Computed values

formula, space group, system, theory, ionization potential [eV], experimental value
rhombohedral ordered Sr0.5Ca0.5Br2, R-3m, "(11-20) slab, slab thickness = 5.2 Å", HSE06@PBE, 7.03, -
cubic Ag2O, -, "(111) slab, slab thickness = 8.1 Å", PBEsol, 5.14, -
rhombohedral ordered In0.4Ga0.2Al0.4As, R3m, "(11-20) slab, slab thickness = 4.1 Å", r2SCAN+rVV10, 5.62, -
trigonal MoSeTe, P-3m1, "free-standing 2D crystal, 2 ML", rev-vdW-DF2, 5.67, -
diamond cubic Si, Fd-3m, "(110) slab, hydrogen-terminated film, 9.7 Å thick", HSE06, 5.13, -
2H-SZn, -, "(11-20) slab, slab thickness = 5.8 Å", PBE+D3, 6.28, SZn (phase not stated): ionisation energy 7.5 eV (photothreshold)
3R-MoTe2, R3m, "sheet, 1 layer", PBE+D2, 4.81, "MoTe2 (P63/mmc): ionisation energy 4.9 eV ((0001) face, photoemission)"
rhombohedral CrSiTe3, R-3, "free-standing 2D crystal, 1-layer slab", HSE06, 5.31, -